Computed values

reaction SiCl2* → SiCl* + Cl* on Ni/Si-terminated NiSi(111) precovered with 3.5 Cl per nm², 1.16 nm² cell
functional: harmonic transition-state theory on RPBE//rev-vdW-DF2
remark: the saddle has no imaginary mode on a rigid slab; the surface itself rearranges
log10 k_fwd (s⁻¹) at 200 °C: 9.0
log10 k_fwd (s⁻¹) at 300 °C: 9.6
log10 k_fwd (s⁻¹) at 400 °C: 10.0
lg(k_rev/s⁻¹) at 300 °C, site-normalised, unit coverages: 4.4

*Rh(CH3)(PF3)2 + *H → *Rh(PF3)2 + *CH4 on Rh(100)
functional: RPBE//rev-vdW-DF2
remark: this method puts whole depositions too far uphill; a bond is so stretched that an adsorbate may be little more than its pieces; a ligand is bound by another atom than usual
energy of reaction with all species adsorbed separately: -0.14 eV

A-type lanthanum oxide, pair made of a N-on-O substitution and an Al-on-La substitution, charge +2, spin 1/2, on the O site with 4 La at a mean 2.39 Å, about C1 symmetry, nucleus: La with 7 O at 2.39 to 2.75 Å, 5.42 Å from the atom with the most spin
functional: HSE
remark: the isotropic part lacks core polarization
isotropic HFCC for lanthanum-139: 5.09 MHz
axial component T of the ¹³⁹La A-tensor (A∥ = a_iso + 2T): 1.22 MHz

diamond cubic silicon in Fd-3m, pair made of a Li interstitial and an Au substitutional, charge 0, spin 1, about C3v symmetry, nucleus: Si with 4 Si at 2.35 to 2.36 Å, 3.84 Å from the atom with the most spin, mean of 6 alike
functional: DD-PBE0 on HSE06 geometries
remark: the ground state is unsure
Voronoi atomic spin population ρ: 0.037 electrons